DFT results

crystal	space group	method	net magnetic moment [μB per atom]
InGa3Se4	P63mc	r²SCAN+rVV10	0.0
Be2Ge2As3P	C2	r2SCAN	0.0
beta-TiAl2O5	-	PBE0	0.0
V5Ge3C	P63/mcm	r2SCAN	0.0
NaInTe2	I-42d	r²SCAN+rVV10	0.0
Al2Cu5Pd	P-4m2	r2SCAN	0.0
CaZnTeS	R3m	r²SCAN+rVV10	0.0
RuBa3NaO6	R-3c	r2SCAN	0.0